DFT results

| Formula | Symmetry | Case | Theory | Result |
|---|---|---|---|---|
| PtAgCu2 | P2/m | -1% biaxial strain in the (001) plane | PBEsol | longest distance from Pt to its first shell of neighbours 2.748 Å; strain normal to the (001) plane 0.830 % |
| VPtS2Se2 | C2/m | +3% uniaxial strain along [001] | PBE+D3(BJ) | longest distance from Pt to its first shell of neighbours 2.560 Å; mean transverse strain -1.105 % |
| MnFePtNi | Pmmm | +2.4% biaxial strain in the (001) plane | LDA | longest distance from Pt to its first shell of neighbours 2.599 Å; strain normal to the (001) plane -2.355 % |
| ordered PtPdGe0.5Si1.5 | Pm | -1.5% uniaxial strain along [001] | r²SCAN | longest distance from Pt to its first shell of neighbours 3.048 Å; mean transverse strain 0.542 % |